Calculated properties

Calculations on AgNi2GaF8(010) [Cmmm, #65] (10.1 Å slab) with WC yield a magnetic moment of 0.3 Bohr magnetons per atom.

Calculations on CrAl3 [P63/mmc] with PBEsol yield a magnetic moment of 0.6 Bohr magnetons per atom.

Calculations on Fe2Ir(110) [C2/m, #12] (10.5 Å slab) with LDA yield a magnetic moment of 2.0 Bohr magnetons per atom.

Calculations on CoPtNi3 [I4mm] with r2SCAN yield a magnetic moment of 0.9 Bohr magnetons per atom.

With PBEsol, we obtain for Rh2CoSn(100) [I4/mmm, #139] (8.0 Å slab) a magnetic moment of 0.6 Bohr magnetons per atom.

Calculations on Fe3Ga2(10-11) [R-3m, #166] (10.1 Å slab) with PBEsol yield a magnetic moment of 1.3 Bohr magnetons per atom.

With HISS, we obtain for Ta3Mo2Fe [P4/mmm, #123] a magnetic moment of 0.2 Bohr magnetons per atom.

With BEEF-vdW, we obtain for the (010) surface of VNbO4 [Cmm2] (10.0 Å film) a magnetic moment of 0.3 Bohr magnetons per atom.

Calculations on MgMnSi [P4/nmm, #129] with PBEsol yield a magnetic moment of 0.6 Bohr magnetons per atom.

With HSE06, we obtain for BaFeP(100) [P4/nmm, #129] (5.7 Å slab) a magnetic moment of 1.0 Bohr magnetons per atom.

With HSE12, we obtain for VBiO3 [Pnma, #62] a magnetic moment of 0.4 Bohr magnetons per atom.

Calculations on Eu2O2S(10-11) [P-3m1, #164] (8.9 Å slab) with HISS yield a magnetic moment of 2.4 Bohr magnetons per atom.

With HSE06, we obtain for FeGaGe [Fddd] a magnetic moment of 0.6 Bohr magnetons per atom.

With SCAN+rVV10, we obtain for MoFeRhNi(100) [I-4m2, #119] (9.1 Å slab) (remark: doubtful) a magnetic moment of 0.7 Bohr magnetons per atom.

Calculations on DyNiIn2 [Cmcm, #63] with PBEsol yield a magnetic moment of 1.2 Bohr magnetons per atom.

Calculations on Hf5MnFe4(110) [P4/mmm, #123] (8.8 Å slab) with r2SCAN yield a magnetic moment of 0.6 Bohr magnetons per atom.

With HSE06, we obtain for the (100) surface of ThCr2Si2-type RbCo2Se2 [I4/mmm] (7.6 Å film) a magnetic moment of 1.0 Bohr magnetons per atom.

With r2SCAN, we obtain for MoFe2Al(110) [Fm-3m, #225] (4.1 Å slab) (remark: not the ground state; doubtful) a magnetic moment of 0.8 Bohr magnetons per atom.

With LDA, we obtain for Co5Ni [P-62m, #189] a magnetic moment of 1.4 Bohr magnetons per atom.

With r2SCAN, we obtain for a slab cut parallel to the (110) plane of RuCo2Al (roughly 8 angstroms thick) a magnetic moment of 1.1 Bohr magnetons per atom.

Calculations on the (100) surface of MnPt5 [Cmmm] (7.7 Å film) with MGGAC yield a magnetic moment of 0.8 Bohr magnetons per atom.

With r2SCAN, we obtain for a slab cut parallel to the (100) plane of Sr2CoPtO6 (t ≈ 8 Å, outermost O atoms replaced with Se) a magnetic moment of 0.3 Bohr magnetons per atom.

With r2SCAN+SOC, we obtain for Ti2FeIr [Fm-3m] a magnetic moment of 0.2 Bohr magnetons per atom.

With r2SCAN, we obtain for the (101) surface of Fe4CoAl [P4/mmm] (10.7 Å film) a magnetic moment of 2.1 Bohr magnetons per atom.

With BEEF-vdW, we obtain for Cr3W3B8 [P-1, #2] a magnetic moment of 0.1 Bohr magnetons per atom.

With WC, we obtain for the (110) surface of Ni2AuCu [P4mm] (3.8 Å film) (remark: doubtful) a magnetic moment of 0.3 Bohr magnetons per atom.

With r2SCAN, we obtain for Ti4Fe2As3(010) [Amm2, #38] (16.6 Å slab) (remark: doubtful) a magnetic moment of 0.4 Bohr magnetons per atom.

With rev-vdW-DF2, we obtain for CrGaS3 [Cmc21, #36] a magnetic moment of 0.6 Bohr magnetons per atom.

With r2SCAN, we obtain for OsAlO4 [P21/c, #14] a magnetic moment of 0.2 Bohr magnetons per atom.

Calculations on Ni4ZnO5(001) [Immm, #71] (14.6 Å slab) with HSEsol (remark: not the ground state) yield a magnetic moment of 0.8 Bohr magnetons per atom.

With PBEsol, we obtain for Hf3MnIr2(110) [P4/mmm, #123] (9.2 Å slab) a magnetic moment of 0.2 Bohr magnetons per atom.

With PBEsol, we obtain for Co2PtNi8 [C2/m, #12] a magnetic moment of 0.8 Bohr magnetons per atom.